Cd2STe (Pmn21), at 2 GPa / SCAN+rVV10 / calculated bandgap energy 0.73 eV